DFT results

* F at the Σ9 (221)[1-10] symmetric tilt grain boundary in fcc Rh, substituting on the most open Rh site, one solute atom per 0.87 nm²: DFT (r2SCAN) (remark: this method missed its lab check) solute segregation energy, referenced to a substitutional site in bulk Rh (negative values favour segregation) -1.23 eV